Simulation summary

ferroelectric orthorhombic HfO2, Ti_Hf defect, net spin 2 μB at charge +2 and 1 μB at charge +1
functional: HISS
remark: the same atoms are lower as another defect
mass-weighted displacement ΔQ between the charge states (+2/+1): 3.63 amu^½ Å
largest displacement of an atom between the charge states (+2/+1): 0.21 Å